Calculated properties

crystal  space group  system  theory  remark  result
clean β-Si₃N₄(101̄0) surface  -  C atom (bonded to 2 O and C, and to Si of the surface) of intact adsorbed acetic acid, at a coverage of 0.76/nm²  PBEsol ΔSCF on r²SCAN+rVV10 geometries  its lab check passed, but had no case like this; at best metastable, as a reacted form is lower; a bond of the surface opens  core-level C 1s binding energy (from the vacuum level of the adsorbate-free surface, calibrated to one measured line) 292.58 eV
the aqueous conversion of [Zr(C2H3O3)(OH)(H2O)5]²⁺ (dodecahedral, singlet, ligand bound by 1 alcohol OH and 1 carboxyl O, protonated at coordinated alcohol O) to [Zr(C2H3O3)(OH)(H2O)4]²⁺ (pentagonal bipyramidal, singlet, ligand bound by 1 alcohol OH and 1 carboxyl O, protonated at coordinated alcohol O)  -  balanced by liquid water; ligand, in any protonation state: glycolate  PBE0-D3(BJ)/SMD//B3LYP-D4 with no outer waters  not checked against measurements  standard Gibbs energy change at 25 °C -12.8 kJ/mol
TiSi2  Fddd  dissolved Be, rich limits set by the pure elements or spontaneous vacancies, ignoring other compounds  PBEsol on r²SCAN geometries  not checked against measurements  equilibrium activation energy of diffusion as an interstitial, from its most stable site (Ti-rich) 2.11 eV; equilibrium activation energy of diffusion as an interstitial, from its most stable site (Si-rich) 1.46 eV
cobalt diffusion along the coincidence-site-lattice interface between iridium (111) and titanium-terminated TiN(111)  -  lattices matched 16:13 by surface cells, in-plane rotation 13.9°, TiN lattice strained to fit by 0.8% and 0.8%  RPBE  the same calculation in r2SCAN missed its lab check; an idealized interface  energy of the substitutional Co above the most stable state of Co there 0.00 eV; energy of the pair of substitutional Co and a vacancy on Ir sites above the most stable state of Co there 1.24 eV
MnCl₂(101̄4) surface  -  reaction Mn(CH3COO)* + Cl* + CH3COOH(g) → Mn(CH3COO)2* + HCl(g) at a top Mn atom (originally bonded to 5 Cl), in-plane supercell area: 1.58 nm2  HSE06-D3(BJ)//r²SCAN+rVV10  not checked against measurements  reaction energy of the ligand's uptake 0.26 eV
silicon nitride Si-N scission by OH⁻ with N(CH₃)₄⁺ (aqueous, cluster model Si(NHSiH₃)₂(NH₂)-NHSiH₃)  -  with 3 extra water molecules treated explicitly, 1 mol L⁻¹ preassembled etchant, via an associative pathway  PBE0-D3(BJ)/SMD//B3LYP-D4  this method missed its lab check; ωB97M-V's Si-N barriers are far below those from measured etch rates  Gibbs energy barrier at 25 °C (largest rise from the reactants or any minimum reached first) 47.6 kJ/mol; log10 of the Eyring rate per bond in s⁻¹ (25 °C, 1 mol/L of preassociated etchant) 4.4
baddeleyite (ZrO₂)  -  nearest-neighbor Si_Zr–v_O pair, q = +1, S = 1/2, 3-fold coordinated O site with a mean Zr–O distance of 2.09 Å, approximate C1 symmetry  DD-PBE0 on HSE06 geometries  this charge is never the stable one  net spin on all the O atoms 0.31 electrons; net spin on all the Si atoms 0.01 electrons; net spin on all the Zr atoms 0.68 electrons
Ga₂O₃ in the amorphous phase  -  O atom (neighbours Ga at 1.85 Å (which has 5 O), Ga at 1.89 Å (4 O), Ga at 1.90 Å (5 O); 2.39 Å from the defect) at an O vacancy (charge +2; the missing O was bonded to 4 Ga; nearest metals Ga at 2.0 Å, Ga at 2.1 Å, Ga at 2.5 Å, Ga at 2.7 Å and Ga at 3.1 Å), 1 eV line broadening, absolute energy scale set by the measured peak of ZnO  LAK with a full core hole on r²SCAN geometries  not checked against measurements; a learned potential made the glass  peak cross-section of the O K-edge absorption (1st of 3 peaks) 1.34 Mb; peak cross-section of the O K-edge absorption (2nd of 3 peaks) 0.95 Mb; peak cross-section of the O K-edge absorption (3rd of 3 peaks) 0.45 Mb
AlN  -  Pt_Al defect, charge +1, spin 1, about C3v symmetry, nucleus: N with 3 Al at 1.94 Å and 1 Pt at 2.03 Å, 2.03 Å from the atom with the most spin  DD-PBE0 on HSE06 geometries  -  isotropic ¹⁴N hyperfine coupling a 0.51 MHz; axial ¹⁴N hyperfine coupling b (A∥ = a + 2b) -1.06 MHz; quadrupole coupling eQVzz/h of ¹⁴N 4.85 MHz; net spin on the atom (in its Voronoi cell) 0.032 electrons
gas-phase WHF₅ + AlH₃ ligand-exchange product complex before dissociation into WH₂F₄ and AlH₂F  -  spin singlet  r²SCAN-D4//ωB97X-D3(BJ)  not checked against measurements  enthalpy at 298 K relative to the separated reactants -232.5 kJ/mol
an extra F atom in amorphous Ir45Ta55  -  mean over cells  r²SCAN on a learned potential's geometries  the search's rougher settings may have chosen the wrong site or path; an unconverged hop may be higher; a learned potential made the glass  mean hop length along the easiest endless path 1.5 Å
intermediate in the aqueous cleavage of the Si-N bond of Si(OH)₃-N(CH₃)SiH₃ (a cluster model of SiCN) by water  -  3 further explicit waters, in pure water, associative path; at this point: adduct  ωB97M-V/SMD//B3LYP-D4  -  Si-N Wiberg bond order (bond to the leaving group) 0.41; intrinsic atomic orbital charge on the central Si 1.81 e; intrinsic atomic orbital charge on the leaving N -0.79 e
interstitially incorporated Sb in amorphous Ta₅₀C₂₅N₂₅  -  largest interstitial voids as initial sites, relaxed, arithmetic mean over sites  r2SCAN  a learned potential made the glass  Bader charge of Sb (at rest) -0.42 e; Bader volume of Sb (at rest) 21.9 Å³; magnetic moment of Sb (at rest) 0 μB; distance from Sb to its nearest atom (at rest) 2.43 Å
Ge(111):H (1 H per top Ge)  -  etch step (*Ge)GeHCl2 → *GeH + GeCl2(g) (GeCl2 leaving), lateral cell size: 1.25 nm²  HSE06-D3(BJ)//r²SCAN+rVV10  its k-points omit Γ, so the gap may be too wide  calculated gap of the thin slab with its surface states (before the step) 1.82 eV; highest occupied level of the slab (before the step, relative to vacuum) -5.32 eV; lowest unoccupied level of the slab (before the step, relative to vacuum) -3.50 eV; calculated gap of the thin slab with its surface states (at the transition state) 1.53 eV; calculated gap of the thin slab with its surface states (after the step, with any gaseous product gone) 1.82 eV; highest occupied level of the slab (after the step, with any gaseous product gone, relative to vacuum) -4.87 eV
amorphous HfO2 with 6.7 F per nm²  -  O atom (bonded to H and C, and to Hf of the surface; donating an H bond to F) of intact adsorbed iPrOH, coverage 0.84 per nm²  r²SCAN+rVV10  one small patch, and a learned potential made the glass; the surface is metastable, as it has a lower form; a bond of the surface opens  bond length O-H 0.98 Å; bond length O-C 1.47 Å; bond length O-Hf (to the surface) 2.19 Å; hydrogen-bond length from H to its acceptor (donated to F) 1.67 Å; height above the adsorbate-free surface's top heavy atom -0.7 Å
reaction Ir(MeCp)(chd)* + H* → Ir(chd)* + MeCpH* on Ir(211) precovered with 5.5 H per nm²  -  1.82 nm² cell, MeCpH: 1-methylcyclopentadiene, chd: 1,3-cyclohexadiene  RPBE//rev-vdW-DF2  an adsorbate's ring lies on the surface, and has nearly left its metal; the barrier may be too low, as DFT didn't follow the whole path; a lower path may have been missed  activation barrier from the separately adsorbed reactants 0.57 eV